DFT results

Calculations on benzene adsorbed on Si(100)-(2×1), with one H on each dimer atom (coverage 0.85 per nm², intact) with r²SCAN+rVV10 (remark: not checked against measurements) yield an adsorption energy (negative if bound) of -0.27 eV.
Calculations on the gas-phase reaction SiHF3 → SiF3 + H with a collision-limit estimate on ωB97M(2)//PBE0-D3(BJ) with Lindemann falloff (remark: not checked against measurements) yield a log10 of an upper bound on the rate constant in s⁻¹ (300 °C, in 100 Pa of N2) of -22.8.
Calculations on the reaction RuO4 → RuO3* + O* at a full inhibitor layer of butylphosphonic acid (bound by BuPO3H2 → PC4H10O3* + ½ H2; 5.7 per nm²), less one molecule per cell, on pristine Ru(0001) (1.57 nm² cell) with r²SCAN+rVV10 (remark: not checked against measurements; other bonds change too; the reference layer relaxed to a lower form; the top may be a constrained point on the way into the layer) yield a transition-state energy (relative to the separated reactants) of -1.41 eV and a shift of the transition-state energy by the inhibitor (inhibited less uninhibited surface, each at its best site) of 3.86 eV.
Calculations on an In atom (neighbours O at 2.03, 2.13, 2.22 and 2.24 Å; H at 1.85 Å; nearest metal Ga at 2.85 Å; 1.85 Å from the defect) at an O vacancy holding one H (charge -1; as H on metal; the missing O was bonded to 1 In, 1 Ga and 2 Zn; nearest metals Zn at 2.0 Å, In at 2.1 Å, Zn at 2.3 Å, Ga at 2.4 Å and Zn at 2.9 Å) in amorphous In-Ga-Zn-O (In:Ga:Zn = 5:1:6) with r²SCAN ΔSCF (remark: not checked against measurements; a learned potential made the glass; it may ionize in a larger cell; metals trap two of the electrons, and in HSE06 such forms are almost never as stable as charge +1; without the cell's charged background, about 0.2 eV higher per unit of positive charge) yield a core-level In 3d binding-energy shift (relative to its element's mean in the defect-free film) of -0.17 eV.